Calculated properties

LDA predicts that Ge3Si4 (space group R3m) has a volume of 20 Å³ per atom.

r2SCAN predicts that ordered Cs1.5Na0.5Mo0.5W0.5O4 (space group No. 156) (+1% biaxial strain in the (0001) plane) has an energy relative to the unstrained cell of 0.818 meV/atom and a mean in-plane stress, positive in tension of 0.627 GPa.